DFT results

Formula	Space group	Case	Theory	Bond length r(O–Hf) in the defect centre [angstrom]	Total spin magnetic moment [μ_B]
cubic Y2O3	Ia-3	Hf on Y's site next to interstitial O, charge -1, C1 symmetry	DFT (r2SCAN)	2.057	0